surface formed when 8.5 Br atoms per nm² are added to clean Si(100) with p(2×2) dimer buckling, recoil ejection of Br from the surface, individual trajectory of bromine recoiling perpendicularly outward from the very top of the slab, initial kinetic energy 3.668 eV, 1 Br–Si bond to the surface, 0 K, 1.18 nm² cell by r²SCAN molecular dynamics → potential energy gain after 356.63 fs 2.43 eV, potential energy gain after 436.13 fs 2.15 eV
fluorinated m-HfO$_{2}$(-111) holding 18.3 F/nm², after 4.6/nm² exchanges of O for 2 F, one impact of a neutral 25 eV Ar atom, normally incident, aimed 0.85 Å from F at depth 2.1 Å and 1.61 Å from Hf at depth 2.9 Å, substrate temperature 0 K, depths relative to the highest substrate atom, negative above it by r²SCAN molecular dynamics (remark: the total energy wasn't well conserved; one trajectory, not a mean) → potential energy gain after 264.6 fs 10.10 eV, potential energy gain after 306.6 fs 7.83 eV